Computed values

When In2S2Se (space group No. 166) is calculated with HSE06+D3, the minimum optical phonon frequency ω_min at the Γ point (imaginary modes negative) is -66.94 cm-1.